First-principles data

With HSE06, we obtain for V_O with added S near the a-SiO₂/a-InGaZnO₄ interface (0.8 Å into the amorphous InGaZnO4 from interface 1) (remark: one site in one model; a lower structure may be missing; the passivant doesn't stay bonded at the defect; includes a wider rearrangement of the stack; an unsure charge correction; its depth differs with its charge; not checked against measurements) a binding energy (positive if bound) relative to a free S atom (Fermi level at the VBM of amorphous InGaZnO4) of 11.75 eV and a binding energy (positive if bound) relative to a free S atom (Fermi level at mid-gap of amorphous InGaZnO4) of 6.50 eV.